ZnCdSnGeAs4 (space group P1) was studied in vdW-DF3-opt1 (remark: doubtful: it includes the strain energy of another functional's geometry), where its formation energy referenced to the P1 phases of ZnCdGe$_{2}$As$_{4}$ and ZnCdSn$_{2}$As$_{4}$ equals 6.325 meV atom⁻¹.